Simulation summary

Task: estimate the WC result for tungsten trioxide (P21/c, no. 14) (under +1.2% shear between [001] and [010]).
Answer: strain energy 0.213 meV atom⁻¹ and shear stress σ_s 0.440 GPa

Task: estimate the PBEsol result for InAlN2 (Pmn21) (-0.8% uniaxial strain along [010]).
Answer: strain energy 0.631 meV atom⁻¹ and uniaxial stress (+ tensile, − compressive) -1.858 GPa

Task: estimate the r2SCAN result for Föppl-structure lithium peroxide (under +3% shear between [0001] and [11-20]).
Answer: strain energy 0.927 meV atom⁻¹ and shear stress σ_s 1.244 GPa

Task: estimate the EDIP (force field) result for open-framework silicon (Si24) (Cmcm, no. 63) (-1% isotropic strain within the (010) plane).
Answer: strain energy 1.619 meV atom⁻¹ and mean in-plane stress σ_∥ (positive = tensile) -1.183 GPa

Q: What does r2SCAN give for InAl2N3 (Imm2) (+1% biaxial strain in the (010) plane, other dimensions held)?
A: The strain energy is 3.012 meV atom⁻¹ and the mean in-plane stress σ_∥ (positive = tensile) is 4.277 GPa.

Task: estimate the PBEsol result for tellurium dioxide (Fdd2, no. 43) (under +1.5% shear between [100] and [010]) (remark: doubtful: it relaxed to a cell whose proportions differ from the given one's by over 8%).
Answer: strain energy 1.092 meV atom⁻¹ and shear stress σ_s 1.511 GPa

Q: What does r2SCAN give for AlScN2 (R3m, no. 160) (+3% isotropic strain within the (0001) plane)?
A: The strain energy is 22.15 meV atom⁻¹ and the mean in-plane stress σ_∥ (positive = tensile) is 9.227 GPa.

Task: estimate the PBEsol result for CdBeO2 (I-42d, no. 122) (+1% axial strain in the [100] direction).
Answer: strain energy 0.423 meV atom⁻¹ and uniaxial stress (+ tensile, − compressive) 1.349 GPa